First-principles data

r²SCAN on HSE06 geometries run on alpha-Al2O3 in R-3c, no. 167, Ge-on-Al substitution adjacent to a Hf-on-Al substitution, charge +1, spin 1/2, about C3 symmetry, nucleus: Al with 6 O at 1.83 to 1.98 Å, 3.4 Å from the atom with the most spin, mean of 3 alike (remark: this charge is never the stable one) finished: ²⁷Al nuclear quadrupole coupling constant (NQCC) = 2.75 MHz, net unpaired spin inside the atomic Voronoi polyhedron = 0.002 electrons
DD-PBE0 on HSE06 geometries run on wurtzite AlN in P63mc, O on N's site next to Si on Al's site, charge -1, spin 1/2, about Cs symmetry, nucleus: Al with 4 N at 1.86 to 1.89 Å, 3.04 Å from the atom with the most spin, mean of 2 alike finished: ²⁷Al nuclear quadrupole coupling constant (NQCC) = 2.19 MHz, net unpaired spin inside the atomic Voronoi polyhedron = 0.005 electrons